ScGa4Al3N8 (space group Pm), -1% uniaxial strain along [100] by PBEsol -> hole effective mass mh* harmonically averaged over directions 0.746 m0, strain energy per atom 0.920 meV per atom, uniaxial normal stress (compression negative) -2.536 GPa
barium aluminum zirconium oxide BaAl2ZrO6 (space group P4/mmm, tetragonal) by r2SCAN -> hole effective mass mh* harmonically averaged over directions 1.993 m0
Zn4CdSSe4 (space group Imm2, orthorhombic), applied [001]–[100] shear of +3.6% by r2SCAN -> hole effective mass mh* harmonically averaged over directions 0.310 m0, strain energy per atom 3.444 meV per atom, τ 1.325 GPa
SnSi9 (space group I-4) by LDA -> hole effective mass mh* harmonically averaged over directions 0.215 m0